First-principles data

Within PBE, ordered Sn<sub>0.125</sub>Si<sub>0.875</sub>C (P3m1) (-1% [0001] uniaxial strain) is found to have a computed min. direct gap of 2.691 eV.
AsI3 (R-3) (+1.6% uniaxial strain along [1-100], other dimensions held) was studied in HSE06@PBE, where its computed min. direct gap equals 2.887 eV.